{"compound": "tetragonal Ca2MgGeN", "space_group": "P4/mmm", "method": "DFT (r2SCAN)", "field gradient Vzz (N) [×10²¹ V/m²]": 1.45, "field gradient's asymmetry (N)": 0.00, "quadrupole coupling size (N) [MHz]": 0.717, "highest NQR line (N) [MHz]": 0.538}
{"compound": "tetragonal YNiRhGa2", "space_group": "I-4m2", "method": "DFT (r2SCAN)", "field gradient Vzz (Rh) [×10²¹ V/m²]": -2.04, "field gradient's asymmetry (Rh)": 0.00, "field gradient Vzz (Ga) [×10²¹ V/m²]": -2.78, "field gradient's asymmetry (Ga)": 0.00, "quadrupole coupling size (Ga) [MHz]": 11.5, "highest NQR line (Ga) [MHz]": 5.76}
{"compound": "K2Hg(SeO3)2", "space_group": "R-3m", "method": "DFT (r2SCAN)", "distance to the next valence band [eV]": 0.00}
{"compound": "rhombohedral Mg3Au4", "space_group": "R-3", "method": "DFT (r2SCAN)", "volume [Å³/atom]": 17.5}
{"compound": "rhombohedral SrPd2Sn", "space_group": "R-3m", "system": "Sn-119 Moessbauer spectrometry", "method": "DFT (r2SCAN)", "isomer shift against CaSnO3 or SnO2 (Sn) [mm/s]": 1.63, "quadrupole splitting (Sn) [mm/s]": -1.51, "field gradient Vzz (Sn) [×10²¹ V/m²]": 18.2, "field gradient's asymmetry (Sn)": 0.00}
{"compound": "trigonal CsYCr2O8", "space_group": "P-3m1", "method": "DFT (r2SCAN)", "electrons per atom (filled shells, O 2p)": 4.7, "band centre from the valence band top (filled shells, O 2p) [eV]": -1.87}
{"compound": "monoclinic Sc4AsTeSe2", "space_group": "P2/m", "method": "DFT (r2SCAN)", "bulk modulus [GPa]": 81}
{"compound": "HfCoRhCu", "space_group": "Pmmm", "method": "DFT (r2SCAN)", "site moments (Hf) [μB]": -0.15, "site moments (Co) [μB]": 1.18, "site moments (Rh) [μB]": 0.09}